Calculated properties

Compound & System & Functional & Remark & Shortest bond from adsorbate H to surface La [Å] & Shortest bond from adsorbate Si to surface O [Å] & Shortest hydrogen bond (O-H···Cl, from the surface's H to the acceptor) [Å] & Largest change in Si-Cl bond length on adsorption [Å] & Largest change in Si-H bond length on adsorption [Å] \\
\hline
SiHCl3 on the (0001) face of hydroxylated hexagonal La2O3 with 10.0 OH/nm² & coverage 0.83 per nm², intact & r2SCAN+rVV10 & one of several forms of this termination; the surface is metastable, as it has a lower form; at best metastable, as a reacted form is lower in r2SCAN+rVV10 & 2.57 & 1.78 & 2.49 & 0.252 & 0.050 \\